Computed values

gaseous W(C6H6)(CO)2, name: (benzene)dicarbonyltungsten
functional: ωB97M-V//ωB97X-D3(BJ)
remark: not checked against measurements; spin-contaminated
vertical photodetachment energy of the anion: 1.79 eV

gaseous FeH2(CO)4, name: tetracarbonyldihydridoiron
functional: r²SCAN-D4//ωB97X-D3(BJ)
remark: not checked against measurements; the double hybrid and the other functionals disagree
anion VDE (rearranged anion structure): 2.81 eV

gaseous ZrI3, name: zirconium triiodide
functional: ωB97M-V//ωB97X-D3(BJ)
remark: not checked against measurements; a ground state's spin is unsure; probably a little low, as the bonds to iodine come out too short
vertical photodetachment energy of the anion: 2.00 eV

gaseous SiH2(NHMe2), name: (dimethylamine)dihydridosilicon
functional: PBE0-D3(BJ)//ωB97X-D3(BJ)
remark: not checked against measurements; the ion is at best metastable
VDE (anion optimizes to a loose complex of fragments): 1.53 eV

gaseous LaCp2, name: bis(cyclopentadienyl)lanthanum
functional: PBE0-D3(BJ)//ωB97X-D3(BJ)
remark: not checked against measurements; a ground state's spin is unsure; not a one-electron transition, so may not be a spectrum's first strong band
vertical photodetachment energy of the anion: 0.46 eV

gaseous VO2Br, name: bromodioxovanadium
functional: r²SCAN-D4//ωB97X-D3(BJ)
remark: not checked against measurements; the double hybrid and the other functionals disagree
vertical photodetachment energy of the anion: 3.11 eV

gaseous Fe(NO), name: nitrosyliron
functional: CCSD(T)//ωB97X-D3(BJ)
remark: not checked against measurements
vertical photodetachment energy of the anion: 1.46 eV

gaseous BCl3(NH3), name: amminetrichloroboron
functional: PBE0-D3(BJ)//ωB97X-D3(BJ)
remark: not checked against measurements; the ion is at best metastable
VDE (anion optimizes to a loose complex of fragments): 2.08 eV

gaseous WF3Cl, name: chlorotrifluorotungsten
functional: ωB97M-V//ωB97X-D3(BJ)
remark: not checked against measurements; spin-contaminated
vertical photodetachment energy of the anion: 2.72 eV

gaseous GaCl(NH3), name: amminechlorogallium
functional: r²SCAN-D4//ωB97X-D3(BJ)
remark: not checked against measurements; the ion is at best metastable
VDE (anion optimizes to a loose complex of fragments): 0.62 eV

gaseous CCl3I, name: trichloroiodomethane
functional: ωB97M-V//ωB97X-D3(BJ)
remark: not checked against measurements; spin-contaminated
vertical photodetachment energy of the anion: 2.82 eV

gaseous RhS2, name: rhodium disulfide
functional: CCSD(T)//ωB97X-D3(BJ)
remark: not checked against measurements; a ground state's spin is unsure; lacks the spin-orbit correction
vertical photodetachment energy of the anion: 3.00 eV